DFT results

CrMn2Pd in Fm-3m by PET-OMat-S (machine-learned potential) (remark: doubtful: the cell is unstable against strain in DFT) -> compression modulus 130 GPa
Ca2Pt6Si in C2/m by PET-OMat-S (machine-learned potential) -> compression modulus 140 GPa
lanthanum hexaboride in Pm-3m by DFT (PBEsol) -> compression modulus 181 GPa; vs lab value: bulk modulus = 173 GPa (CaB6 type)
Co2 Ni1 in Fd-3m by MACE-MPA-0 (machine-learned potential) -> compression modulus 211 GPa